crystal  space group  system  method  remark  result
Ba3Au2O6  I4/mmm, No. 139  -  r2SCAN  -  average DOS within approximately ±0.4 eV of the Fermi level 0.406 states/eV per atom
RuFeCd2O6  Cmcm  -  PBE+U  -  mean atomic volume 17.6 Å³/atom
Cd3SSeTe  P3m1  -  PBE  -  mean atomic volume 30.3 Å³/atom
NbRu2Ag  Fm-3m, No. 225  -  PBEsol  -  lowest Γ-point phonon frequency excluding acoustic modes (imaginary reported as negative) 147.8 cm⁻¹
Co3Fe  Pm-3m, No. 221  -  SevenNet-l3i5 (machine-learned potential)  -  mean atomic volume 11.2 Å³/atom
C14 Laves phase TiFe2  -  +3% axial strain in the [11-20] direction  PBEsol  -  average lateral strain -0.916 %
In2GeSiO7  Cm  +1% biaxial strain in the (001) plane  PBEsol  -  calculated electronic band gap 2.45 eV
HgCd3S3Se  P3m1  -  WC  -  mean atomic volume 26.0 Å³/atom
Al3NPAs  Imm2, No. 44  -  PBEsol  -  shear modulus (VRH average) 50.00 GPa; polycrystalline Young's modulus (Hill) 128.9 GPa; ν_VRH 0.289; empirically predicted hardness H_V 7.550 GPa; longitudinal wave velocity of the polycrystalline aggregate 7.186 km s⁻¹
Sc4CN3  Pm-3m, No. 221  -  PET-MAD-S 1.6 (machine-learned potential)  -  mean atomic volume 11.6 Å³/atom
ordered YIn0.5Ga0.5S3  P-6m2, No. 187  -  r2SCAN  -  effective mass of electrons 0.21 m0
half-Heusler LuPtBi  F-43m  -  RPBE  doubtful  average DOS within approximately ±0.2 eV of the Fermi level 0.096 states/eV per atom
Na2PtC2  P-3m1  -  PBE  -  bulk elastic modulus 51 GPa
PbTiN2  R-3m  at 8 GPa  LDA  -  average DOS within approximately ±0.2 eV of the Fermi level 0.126 states/eV per atom
Sn4C3Ge  P-4m2  -  PBE  doubtful: it includes the strain energy of another functional's geometry  ΔH_f 0.74 eV atom⁻¹
ZrSSe  P3m1  -  PBE+D3(BJ)  -  shear modulus (VRH average) 26.86 GPa; polycrystalline Young's modulus (Hill) 65.19 GPa; C11 123.3 GPa; C12 25.25 GPa; C13 9.48 GPa